DFT results

## monoclinic ZrO₂, titanium on the zirconium site, μ_tot(q = 0) = 0 μB, μ_tot(q = -1) = 1 μB
HISS results
remark: the host also self-traps holes; such values missed their lab check
vertical emission energy for radiative capture of a hole by the defect in charge state -1: 2.77 eV
vertical photoionization energy for hole emission from charge state 0: 5.09 eV

## wurtzite AlN (P63mc), As on N's site, net spin 2 μB at charge +2 and 1 μB at charge +1
DFT (r2SCAN) results
remark: the spin is unsure; such energies were too low in their lab check
photon energy of vertical emission on electron capture at charge +2, if radiative: 4.12 eV
vertical photoionization energy for hole emission from charge state +2: 0.78 eV

## diamond cubic Si (Fd-3m), B on Si's site next to interstitial Cr, net spin 4 μB at charge +1 and 5 μB at charge 0
hybrid DFT (HSE06) results
remark: such energies were too low in their lab check
photon energy of vertical emission on electron capture at charge +1, if radiative: 1.02 eV
vertical optical ionization energy, electron to the conduction band, initial charge state 0: 1.08 eV
vertical emission energy for radiative capture of a hole by the defect in charge state 0: 0.06 eV
vertical photoionization energy for hole emission from charge state +1: 0.12 eV

## HfZrO₄ (#7), yttrium on the zirconium site paired with interstitial hydrogen, N↑ − N↓ equivalent to 1 μB at q = -1 and 0 μB at q = -2, higher-lying local minimum at q = -1
DFT (r2SCAN) results
remark: one charge is never the lowest (negative U); the host also self-traps holes; such energies were too low in their lab check
vertical emission energy for radiative capture of a hole by the defect in charge state -2: 0.16 eV
vertical photoionization energy for hole emission from charge state -1: 4.03 eV

## monoclinic Ga₂O₃, palladium on the gallium site, gallium site having 6 oxygen neighbours, mean distance 2.00 Å, excess of spin-up over spin-down worth 0 μB at charge +1 and 1 μB at charge 0
hybrid DFT (HSE06) results
remark: the host also self-traps holes; such energies were too low in their lab check
vertical emission energy for radiative capture of a hole by the defect in charge state 0: 1.20 eV
vertical photoionization energy for hole emission from charge state +1: 3.66 eV

## cubic Y₂O₃, copper on the yttrium site, yttrium site having 6 oxygen neighbours, mean distance 2.28 Å, excess of spin-up over spin-down worth 2 μB at charge +2 and 1 μB at charge +1
DD-r2SCAN results
remark: the same atoms are lower as another defect; such values missed their lab check
photon energy of vertical emission on electron capture at charge +2, if radiative: 4.33 eV

## monoclinic HfO2 (P21/c), Ti on Hf's site next to interstitial H, net spin 0 μB at charge +1 and 1 μB at charge 0, in a metastable form at charge +1
DFT (r2SCAN) results
remark: the host also self-traps holes; such energies were too low in their lab check
vertical emission energy for radiative capture of a hole by the defect in charge state 0: 1.96 eV
vertical photoionization energy for hole emission from charge state +1: 3.80 eV

## beta-Si₃N₄ (#176), carbon on the silicon site paired with titanium on the silicon site, N↑ − N↓ equivalent to 1 μB at q = +1 and 0 μB at q = 0, higher-lying local minimum at q = +1
HISS results
remark: such values missed their lab check
photon energy of vertical emission on electron capture at charge +1, if radiative: 5.16 eV
vertical photoionization energy for hole emission from charge state +1: 1.47 eV

## corundum (Al₂O₃), carbon on the aluminum site, μ_tot(q = +3) = 2 μB, μ_tot(q = +2) = 1 μB
DD-r2SCAN results
remark: such values missed their lab check
photon energy of vertical emission on electron capture at charge +3, if radiative: 7.21 eV
vertical photoionization energy for hole emission from charge state +3: 2.94 eV

## 3C-SiC (#216), zinc on the silicon site, μ_tot(q = +1) = 3 μB, μ_tot(q = 0) = 2 μB
hybrid DFT (HSE06) results
remark: such energies were too low in their lab check
photon energy of vertical emission on electron capture at charge +1, if radiative: 1.56 eV
vertical optical ionization energy, electron to the conduction band, initial charge state 0: 2.17 eV
vertical emission energy for radiative capture of a hole by the defect in charge state 0: 0.06 eV
vertical photoionization energy for hole emission from charge state +1: 0.67 eV

## wurtzite ZnO (P63mc), Pb on Zn's site, net spin 0 μB at charge +2 and 1 μB at charge +1
DD-r2SCAN results
remark: such values missed their lab check
photon energy of vertical emission on electron capture at charge +2, if radiative: 0.98 eV
vertical optical ionization energy, electron to the conduction band, initial charge state +1: 2.85 eV
vertical emission energy for radiative capture of a hole by the defect in charge state +1: 0.50 eV
vertical photoionization energy for hole emission from charge state +2: 2.37 eV

## GaN, arsenic on the nitrogen site paired with a native nitrogen interstitial, μ_tot(q = +2) = 1 μB, μ_tot(q = +1) = 0 μB
HISS results
remark: it has rearranged away from the named sites; one charge is never the lowest (negative U); the pair isn't bound at some charges; such values missed their lab check
photon energy of vertical emission on electron capture at charge +2, if radiative: 1.93 eV
vertical optical ionization energy, electron to the conduction band, initial charge state +1: 3.27 eV
vertical emission energy for radiative capture of a hole by the defect in charge state +1: 0.79 eV
vertical photoionization energy for hole emission from charge state +2: 2.13 eV

## cubic diamond (C), divacancy, μ_tot(q = -1) = 1 μB, μ_tot(q = -2) = 0 μB
DFT (r2SCAN) results
remark: the spin is unsure; may be a broken-symmetry spin state; such energies were too low in their lab check
photon energy of vertical emission on electron capture at charge -1, if radiative: 1.70 eV
vertical optical ionization energy, electron to the conduction band, initial charge state -2: 1.84 eV
vertical emission energy for radiative capture of a hole by the defect in charge state -2: 2.52 eV
vertical photoionization energy for hole emission from charge state -1: 2.66 eV

## zinc-blende GaP (F-43m), Cu on Ga's site, net spin 2 μB at charge 0 and 1 μB at charge -1
DFT (r2SCAN) results
remark: such energies were too low in their lab check
photon energy of vertical emission on electron capture at charge 0, if radiative: 1.49 eV
vertical optical ionization energy, electron to the conduction band, initial charge state -1: 1.65 eV
vertical emission energy for radiative capture of a hole by the defect in charge state -1: 0.20 eV
vertical photoionization energy for hole emission from charge state 0: 0.35 eV